{"formula": "AlN3ScY", "sg": "No. 8", "case": "under uniaxial strain of +1% in the [010] direction", "xc": "r²SCAN", "computed smallest direct gap [eV]": 1.346}
{"formula": "IrMn", "sg": "No. 221", "case": "using the IrAl cell parameters", "xc": "GGA-PBEsol", "mean distance to the nearest neighbour [Å]": 2.592, "mean distance from the Mn site to its 8 nearest neighbours [Å]": 2.592}
{"formula": "MoReTe4", "sg": "No. 187", "xc": "GGA-PBE", "density of states at the Fermi level [states/eV per atom]": 0.510, "spin polarisation near the Fermi level [%]": 61.13, "largest spin moment on one atom [μB]": 0.757}
{"formula": "HfO8Si2W", "sg": "No. 44", "xc": "HSE06@PBE", "computed band gap [eV]": 1.47}